First-principles data

compound; system; theory; remark; result
nitrogen on the oxygen site with added hydrogen near the interface of a-SiO₂ on a-InGaZnO₄; 6.5 Å into the amorphous InGaZnO4 from interface 1; HSE; "one site in one model; shallow levels aren't counted; the passivant doesn't stay bonded at the defect; includes a wider rearrangement of the stack; a more oxidized form may be more stable"; "preferred charge state for a Fermi level at the valence band top of amorphous InGaZnO₄ 6 e; stable charge state at the CBM of amorphous InGaZnO₄ 0.00 e"
an O vacancy with 2 N in place of 2 O beside it near the interface of amorphous Al2O3 on amorphous InGaZnO4; 0.4 Å into the amorphous Al2O3 from interface 2; HSE; "one site in one model; shallow levels aren't counted; involves a charge at which two N have bonded as N2 or its anion; the defect moves or rebonds away from this site; includes a wider rearrangement of the stack"; preferred charge state for a Fermi level at the valence band top of amorphous InGaZnO₄ 6 e